DFT results

Calculations on Ca$_2$Ni$_4$PdAs$_3$ (space group No. 115) with DFT-r2SCAN yield a states at the Fermi level per eV per atom of its element (Ca 3d) of 0.29, a states at the Fermi level per eV per atom of its element (Ni 3d) of 0.88, a states at the Fermi level per eV per atom of its element (Pd 4d) of 0.58, a states at the Fermi level per eV per atom of its element (As 4s) of 0.038 and a states at the Fermi level per eV per atom of its element (As 4p) of 0.50.